Simulation summary

Crystal & System & Functional & Remark & BDE(0 K) [eV] \\
\hline
gas-phase dissociation 4-FC6H4NH2 → C6H5FN (SMILES [NH]c1ccc(F)cc1) + H & parent molecule: 4-fluoroaniline & B2GP-PLYP-D3(BJ)//ωB97X-D3(BJ) & not checked against measurements; spin-contaminated & 3.94 \\
unimolecular decomposition of SnH3(NCO)(g) to SnH2(NCO)(g) and H(g) & - & PBE0-D3(BJ)//ωB97X-D3(BJ) & not checked against measurements & 3.03 \\